[AM05] SrTiN₂ in P4/nmm, no. 129: volume = 14.3 Å³/atom
[PET-MAD-S 1.6+D3(BJ) (machine-learned potential)] SnPtS₂Se₂ in C2/m, no. 12, +1.6% strain along [001], no Poisson relaxation (remark: without LO-TO splitting): top optical phonon = 320 cm-1
[SevenNet-l3i5 (machine-learned potential)] Pb₄SSeTe₂ in P3m1, no. 156: elastic constant C11 = 35.11 GPa, elastic constant C12 = 42.32 GPa, elastic constant C13 = 9.46 GPa, elastic constant C33 = 62.39 GPa, elastic constant C44 = 9.31 GPa
[PBEsol] Zr₃Te₂Se in R32, no. 155: volume = 22.1 Å³/atom
[rev-vdW-DF2] Nb3Te2 in I4/mmm (remark: without LO-TO splitting): top optical phonon = 257 cm-1
[HSE06] Ag4Sn2SeS3Te2 in P1: energy of formation = -0.28 eV/atom
[HSE06] NbAu₃ in P4/mmm, no. 123: lowest optical phonon at the zone centre (negative if imaginary) = 65.50 cm⁻¹
[PBEsol] MgSc3Mn2 in P4/mmm: net moment = 0.50 μB/atom